Computed values

According to r2SCAN, FeP2 [I4/mcm] has a lowest optical phonon at the zone centre (negative if imaginary) of 152.8 cm⁻¹.
At the PBEsol level, the magnesium zinc oxide Mg$_{3}$ZnO$_{4}$ [R-3m] shows a lowest optical phonon at the zone centre (negative if imaginary) of 126.2 cm⁻¹, a mean lattice thermal conductivity at 300 K of 11.19 W/(m K), a lattice thermal conductivity across the c axis at 300 K of 14.02 W/(m K), a lattice thermal conductivity along the c axis at 300 K of 5.528 W/(m K) and a mean lattice thermal conductivity at 300 K with a single isotope of each element of 11.67 W/(m K).
According to PET-OMat-S (machine-learned potential), Ag$_{3}$AuAl$_{4}$ intermetallic [P4/mmm] has a lowest optical phonon at the zone centre (negative if imaginary) of 38.54 cm⁻¹.
According to HSE06, HfPtPdAu intermetallic [I-4m2] (at the lattice parameters of HfPtPdCu) has a lowest optical phonon at the zone centre (negative if imaginary) of 131.4 cm⁻¹.
According to r2SCAN, In2AlGaP2Sb2 [Cm] (-1.6% biaxial strain in the (010) plane) has a lowest optical phonon at the zone centre (negative if imaginary) of 42.41 cm⁻¹.
According to HSEsol, Y2Co2Cu [Immm] (remark: doubtful) has a lowest optical phonon at the zone centre (negative if imaginary) of -638.5 cm⁻¹.
At the PBEsol level, Ta$_{3}$AuZn$_{2}$ intermetallic [P4/mmm] shows a lowest optical phonon at the zone centre (negative if imaginary) of 73.44 cm⁻¹.
According to N12, In$_{3}$Ga$_{2}$P$_{4}$Sb [R3m] ((0001) plane strained biaxially by +0.8%) has a lowest optical phonon at the zone centre (negative if imaginary) of 25.30 cm⁻¹.
According to HSE06, the magnesium zinc oxide Mg$_{3}$ZnO [Pm-3m] has a lowest optical phonon at the zone centre (negative if imaginary) of 146.3 cm⁻¹.
According to PET-MAD-S 1.6 (machine-learned potential), La$_{2}$InSn intermetallic [P4/mmm] (at the lattice parameters of La$_{2}$InGa) (remark: doubtful: it relaxed to a cell whose proportions differ from the given one's by over 8%) has a lowest optical phonon at the zone centre (negative if imaginary) of 70.25 cm⁻¹.
According to rigid-ion Morse (force field), Ba$_{3}$GeO$_{5}$ [P-43m] has a lowest optical phonon at the zone centre (negative if imaginary) of 45.68 cm⁻¹.
According to PBEsol, Sr4CdHgAs4 [Cm] (+1% biaxial strain in the (001) plane) has a lowest optical phonon at the zone centre (negative if imaginary) of 49.51 cm⁻¹.
At the optPBE-vdW level, CaMgGe [P4/nmm] shows a lowest optical phonon at the zone centre (negative if imaginary) of 101.2 cm⁻¹.
Measurements on AlN (P63mc) find a thermal conductivity of 170 W/(m K) (manufacturer's data) and a thermal conductivity of 260 W/(m K) (substrate ceramic). At the PBEsol level, aluminum nitride [P4$_{2}$/mnm] shows a lowest optical phonon at the zone centre (negative if imaginary) of 142.6 cm⁻¹, a mean lattice thermal conductivity at 300 K of 214.9 W/(m K), a lattice thermal conductivity across the c axis at 300 K of 185.1 W/(m K), a lattice thermal conductivity along the c axis at 300 K of 274.6 W/(m K) and a mean lattice thermal conductivity at 300 K with a single isotope of each element of 215.2 W/(m K).
According to HSEsol, Ta$_{3}$Cr$_{2}$ intermetallic [I4/mmm] (at the lattice parameters of Ta$_{3}$Mo$_{2}$) has a lowest optical phonon at the zone centre (negative if imaginary) of -53.04 cm⁻¹.
According to rVV10, InSeF [C2/m] has a lowest optical phonon at the zone centre (negative if imaginary) of 62.14 cm⁻¹.
At the PBEsol level, thallium hexafluoroantimonate [R-3m] shows a lowest optical phonon at the zone centre (negative if imaginary) of -31.08 cm⁻¹, a mean electronic relative permittivity of 2.463, a long-wavelength refractive index (mean over directions) of 1.569 and a birefringence (extraordinary less ordinary index) of 0.027.
According to r2SCAN, Hg2Zn4TeSSe4 [C2] has a lowest optical phonon at the zone centre (negative if imaginary) of 20.60 cm⁻¹.
According to PET-OMat-S (machine-learned potential), the hafnium vanadium phosphide HfV$_{3}$P$_{2}$ [I4mm] has a lowest optical phonon at the zone centre (negative if imaginary) of 118.0 cm⁻¹.
At the SevenNet-l3i5 (machine-learned potential) level, Pd$_{3}$CuAu$_{2}$In$_{6}$ intermetallic [R-3] shows a lowest optical phonon at the zone centre (negative if imaginary) of 27.54 cm⁻¹.
According to r2SCAN, In4P3Bi [P-43m] has a lowest optical phonon at the zone centre (negative if imaginary) of 47.12 cm⁻¹.
According to PBEsol, Pd2InGa [P4/mmm] has a lowest optical phonon at the zone centre (negative if imaginary) of 78.74 cm⁻¹.
According to PBEsol, LiBO2 [I-42d] has a lowest optical phonon at the zone centre (negative if imaginary) of 303.9 cm⁻¹, a mean lattice thermal conductivity at 300 K of 32.97 W/(m K), a lattice thermal conductivity across the c axis at 300 K of 32.23 W/(m K), a lattice thermal conductivity along the c axis at 300 K of 34.44 W/(m K) and a mean lattice thermal conductivity at 300 K with a single isotope of each element of 34.02 W/(m K).
At the r2SCAN level, the cesium lutetium sulfide CsLuS$_{2}$ [P6$_{3}$/mmc] shows a lowest optical phonon at the zone centre (negative if imaginary) of 35.28 cm⁻¹.